Computed values

Calculations on the gas-phase DEA channel MoO2Cl2(thf) + e⁻ → MoO2Cl(thf)⁻ (weakly bound fragment complex) + Cl (thf: tetrahydrofuran) with ωB97M-V//ωB97X-D3(BJ) (remark: not checked against measurements; a ground state's spin is unsure) yield a thermochemical threshold at 0 K of 1.79 eV. Calculations on the band of the antisymmetric deformation of CH3 bonded to N (mixed with the antisymmetric deformation of CH3 bonded to C; scissor of CH2 bonded to C and N; 4 modes per cell) at the reacting site before the step (O)2Hf(NEtMe)2* + H2O → (O)2Hf(NEtMe)(OH)* + HNEtMe (earlier: Hf(NEtMe)4 binds at O-H and loses NEtMe as HNEtMe, then the grafted group loses NEtMe as HNEtMe to another O-H) on amorphous SiO2 with 4.1 OH per nm² (1.5 nm² cell) with DFT (PBEsol) (remark: not checked against measurements; one small patch, and a learned potential made the glass) yield an IR intensity per cell from the dynamic dipole normal to the surface of 7.1 km/mol. With r2SCAN-D4//ωB97X-D3(BJ), we obtain for the gas-phase oxidative addition of H2S to Mo(CO)5 to form MoH(SH)(CO)5 (remark: the same calculation in ωB97M-V missed its lab check on activation energies) an enthalpy of activation at 298 K (singlet pathway, from separated reactants) of -2.5 kJ/mol. Calculations on B on Cu's site in Cu2O [Pn-3m] with r2SCAN with HSE06 band edges (remark: spin-orbit coupling matters here, and is left out) yield a (+1/+2) CTL above the VBM of 0.39 eV and a (+1/+2) CTL below the CBM of 1.64 eV. Calculations on an O atom (bonded to 3 In; 3.03 Å from the defect) at an O vacancy (charge 0; the missing O was bonded to 2 In, 1 Ga and 1 Zn; nearest metals In at 1.7 Å, Ga at 1.8 Å, Zn at 2.2 Å, In at 2.4 Å and In at 3.4 Å) in a-InGaZnO (In:Ga:Zn = 3:2:1) with HSE06 on r2SCAN geometries (remark: such values missed their lab check; a learned potential made the glass) yield a C_Q (e²qQ/h) of ¹⁷O of 5.27 MHz. With HSE06 at r2SCAN's lattice, we obtain for the F_i-F_i associate in wurtzite gallium(III) nitride [#186] (q = -1, point group Cs) a smallest bond length r(F–Ga) at the defect centre of 1.919 Å and a length of the 2nd shortest F–Ga bond at the defect center of 1.930 Å. With vdW-DF2, we obtain for SiHCl3 adsorbed on bare Ta(110) (coverage 0.81 per nm², reacted: split into SiCl (on Ta), H (on Ta) and 2 × Cl (on Ta), 1 Si-H and 2 Si-Cl bonds opened) (remark: the same calculation in r2SCAN+rVV10 missed its lab check; other products may be lower) a reactive adsorption energy from the gas (negative if exothermic) of -4.73 eV. With PBEsol on r2SCAN geometries, we obtain for Rh migration by the vacancy mechanism in RuAl [Pm-3m] (on Al's site, paired with a vacancy of Al) (remark: the same calculation in r2SCAN missed its lab check; a lower, disordered structure isn't counted; an upper bound; the vacancy wasn't relaxed in its final electronic state) an extrinsic diffusion activation energy (fixed vacancy concentration) of 3.06 eV.